Calculated properties

| Crystal | Space group | Theory | Result |
|---|---|---|---|
| MnPd5Cu4 | P4/mmm | r2SCAN meta-GGA | NN Pd–Cu separation 2.57 Å; NN Mn–Pd separation 2.66 Å |
| Ti<sub>3</sub>Ge | Cmcm | r2SCAN meta-GGA | smallest titanium–titanium separation d<sub>min</sub> 2.71 Å; NN Ti–Ge separation 2.72 Å |
| WRhP<sub>2</sub> | P6<sub>3</sub>/mmc | r2SCAN meta-GGA | NN Rh–P separation 2.41 Å; NN W–P separation 2.47 Å |
| BaIrPtGe<sub>2</sub> | I-4m2 | r2SCAN meta-GGA | NN Ir–Ge separation 2.48 Å; NN Pt–Ge separation 2.48 Å; NN Ba–Ge separation 3.46 Å |
| AuInCrTe<sub>3</sub> | Cmcm | r2SCAN+rVV10 | NN Au–Te separation 2.63 Å; NN Cr–Te separation 2.74 Å; NN Au–In separation 2.81 Å |
| BaV<sub>12</sub>S<sub>16</sub> | Cm | r2SCAN meta-GGA | NN V–S separation 2.38 Å; NN Ba–S separation 3.15 Å |
| Na<sub>3</sub>PmTb<sub>2</sub>Te<sub>6</sub> | C2/m | r2SCAN+rVV10 | NN Tb–Te separation 3.09 Å; NN Pm–Te separation 3.14 Å; NN Na–Te separation 3.18 Å |
| GdFeCoSi2 | I-4m2 | r2SCAN meta-GGA | NN Co–Si separation 2.27 Å; NN Fe–Si separation 2.27 Å; NN Gd–Si separation 3.07 Å |
| Y<sub>6</sub>PdCu<sub>5</sub> | Cmmm | r2SCAN meta-GGA | NN Y–Cu separation 2.97 Å; NN Y–Pd separation 3.01 Å |
| Cu<sub>3</sub>Co<sub>4</sub>ZrO<sub>12</sub> | Immm | r2SCAN+U | NN Cu–O separation 1.86 Å; NN Co–O separation 1.87 Å; NN Zr–O separation 2.37 Å |
| Li<sub>4</sub>GdTcO<sub>6</sub> | C2 | r2SCAN meta-GGA | NN Tc–O separation 1.93 Å; NN Li–O separation 1.97 Å; NN Gd–O separation 2.27 Å |
| Eu4AmO(BO3)3 | Cm | r2SCAN meta-GGA | NN B–O separation 1.38 Å; NN Am–O separation 2.35 Å; NN Eu–O separation 2.36 Å |
| Ag<sub>4</sub>Mo<sub>5</sub>O<sub>17</sub> | P-1 | r2SCAN meta-GGA | NN Mo–O separation 1.72 Å; NN Ag–O separation 2.16 Å |
| ZrTi2Ni3PdAs4 | Pm | r2SCAN meta-GGA | NN Ni–As separation 2.31 Å; NN Pd–As separation 2.47 Å; NN Ti–As separation 2.62 Å; NN Zr–As separation 2.62 Å |
| Fr<sub>2</sub>Rh<sub>3</sub>O<sub>4</sub> | Fmmm | r2SCAN meta-GGA | NN Rh–O separation 2.03 Å; NN Fr–O separation 3.26 Å |
| NdOF | Pnma | r2SCAN meta-GGA | NN Nd–O separation 2.34 Å; NN Nd–F separation 2.44 Å |